We ran GW (G₀W₀@PBE) on ZrS2 in P-3m1 and found that its theoretical smallest direct gap is 2.438 eV.